DFT results

r²SCAN ΔSCF on r²SCAN+rVV10 geometries run on hydroxylated (0001) surface of wurtzite ZnO with 5.6 bridging OH groups per nm², surface O atom (bonded to H and Zn, and to Ga of the adsorbate; donating an H bond to O; 0.6 Å above the adsorbate-free surface's top heavy atom; one of 2 alike) beside reacted GaEt3 (split into C4H10Ga (on O) and C2H5 (on Zn)), coverage 0.92 per nm² (remark: its lab check passed, but had no case like this; the slab has an unscreened polarization field; the slab's own field lowers the top's lines by roughly 0.2 eV against the substrate's; other products may be lower) finished: O 1s BE (vs. E_vac of the adsorbate-free surface, one-point calibration to experiment) = 534.52 eV, ΔEB(O 1s) relative to the substrate line = 1.25 eV, initial-state part of BE(O 1s) − BE(substrate O 1s) = 0.10 eV
r²SCAN ΔSCF on r²SCAN+rVV10 geometries run on hydroxylated monoclinic HfO2(-111), with 2.3 terminal OH and 2.3 bridging OH per nm², surface O atom (bonded to 3 Hf, and to Mo of the adsorbate; 1.6 Å below the adsorbate-free surface's top heavy atom) beside the adsorbed product of the step O-H* + O-MoO2Cl* → (O)2MoO2* + HCl (earlier: MoO2Cl2 binds at O-H and loses Cl as HCl), coverage 0.76 per nm² (remark: its lab check passed, but had no case like this; the product may have lower forms) finished: O 1s BE (vs. E_vac of the adsorbate-free surface, one-point calibration to experiment) = 534.69 eV, ΔEB(O 1s) relative to the substrate line = -0.51 eV, initial-state part of BE(O 1s) − BE(substrate O 1s) = -0.61 eV, ΔBE_final(O 1s) vs. substrate peak = 0.10 eV